crystal, space group, case, method, remark, result
Ga3InSe3S, P3m1, ε_biax = +1% in the (0001) plane, r2SCAN+rVV10, -, "hole mass (harmonic mean over directions) 0.314 m_e; energy relative to the unstrained cell 1.775 meV/atom; mean in-plane stress, positive in tension 1.123 GPa"
Hf3SnO8 (hafnium tin oxide), P-4m2, -, r2SCAN meta-GGA, doubtful, hole mass (harmonic mean over directions) 1.798 m_e
In3Al3PAs5, P3m1, +3% biaxial strain in the (0001) plane, r2SCAN meta-GGA, -, hole mass (harmonic mean over directions) 0.185 m_e
GaAl6As7, R3m, -, r2SCAN meta-GGA, -, hole mass (harmonic mean over directions) 0.256 m_e
ordered Ge0.25Si0.75O2, C2/m, +1% uniaxial deformation along [001], DFT-LDA, -, "hole mass (harmonic mean over directions) 1.238 m_e; energy relative to the unstrained cell 0.646 meV/atom; uniaxial stress, positive in tension 2.887 GPa"
GeSi2O6, C2, shear strain of +4.5% between the [100] and [010] directions, DFT (PBE), doubtful, hole mass (harmonic mean over directions) 3.533 m_e
TiGeO4, R-3m, -, DFT (PBEsol), doubtful, hole mass (harmonic mean over directions) 1.984 m_e
TiNiSi (titanium nickel silicide), F-43m, -, DFT (PBEsol), -, hole mass (harmonic mean over directions) 1.139 m_e